Task: estimate the r2SCAN result for PrCdGa (P-62m, hexagonal).
Answer: interband ε2 (3 eV) 15 and interband ε2 (5 eV) 7.8